Hf4AlC3 (P63/mmc, No. 194) by MS-PBEl → calculated electronic band gap 0.00 eV
ordered AgBS1.5Se0.5 (C2, No. 5), ordered C2 structure with 54% unlike-atom pairs by LMBJ (remark: doubtful: a label or description may not fit the structure that was computed) → calculated electronic band gap 2.66 eV